Calculated properties

MgIr4B3 [Pmmm] / r2SCAN meta-GGA / unscreened plasma energy of free electrons: 5.11 eV / least unscreened plasma energy over polarisations: 3.46 eV / sunlight absorbed by an opaque piece: 49 % / daylight through a 10 nm film: 35 % / width of hyperbolic range: 0.00 eV / mean interband ε2 from 800 to 2500 nm: 17
InZn3Pd4 [No. 166] / r2SCAN meta-GGA / electrons per atom (filled shells, Pd 4d): 9.5 / band centre from the Fermi level (filled shells, Pd 4d): -3.28 eV / electrons per atom (filled shells, Zn 3d): 10 / band centre from the Fermi level (filled shells, Zn 3d): -7.48 eV / electrons per atom (filled shells, In 5s): 1.2 / band centre from the Fermi level (filled shells, In 5s): -6.58 eV
Rb2NaEuCl6 [Fm-3m] / r²SCAN+rVV10 / distance to the next valence band of its spin: 0.00 eV / distance to the valence top of the other spin: 0.22 eV
Ti2Si [P63/mmc] / r2SCAN meta-GGA / plasma frequency: 0.79 eV / rms Fermi velocity: 2.20 ×10⁵ m/s / resistivity times mean free path: 187 ×10⁻¹⁶ Ω m² / lowest plasma frequency: 0.69 eV / highest plasma frequency: 0.95 eV / resistivity times mean free path along best axis: 138 ×10⁻¹⁶ Ω m²
Li2PbPuCl8 [P-1] / r²SCAN+U / other spins edge below the valence band top: 0.13 eV / other spins edge above the conduction band bottom: 1.06 eV
Mg5CaSe6 [No. 12] / r2SCAN meta-GGA / energy above hull: 26 meV/atom / cohesive energy: 3.74 eV/atom / density: 4.10 g/cm³
chalcopyrite SnCdSb2 / r²SCAN+rVV10 / elastic constant (C11): 62.3 GPa / elastic constant (C12): 36.2 GPa / elastic constant (C13): 36.4 GPa / elastic constant (C33): 61.5 GPa / elastic constant (C44): 27.2 GPa / elastic constant (C66): 26.7 GPa
AuNiS2 [No. 194] / r2SCAN meta-GGA / resistivity times mean free path along worst axis: 236 ×10⁻¹⁶ Ω m²